Simulation summary

Formula, System, Theory, Remark, Electron affinity [eV]
tin monosulfide, two-dimensional (2D) nanosheet, DFT-LDA, "doubtful: the k-points may have missed a band edge, or a crossing of bands", 3.38
GeBi2Se2Te2, sheet, HSE06@PBE, doubtful, 5.43
GaTe, "sheet, on the lattice of GaSe", MS2, -, 3.58
MgBr2, sheet, AM05, -, 2.20
nickel bromide, two-dimensional (2D) nanosheet, PBEsol+U, -, 4.50
CuI, "sheet, +3% uniaxial strain in its plane, at right angles to a shortest lattice vector", PBEsol+D3(BJ), -, 2.58
WSeTe, "two-dimensional (2D) nanosheet, strained +2% along both in-plane axes", GGA-PBE, doubtful, 3.50
gallium(II) sulfide, two-dimensional (2D) nanosheet, rev-vdW-DF2, -, 3.85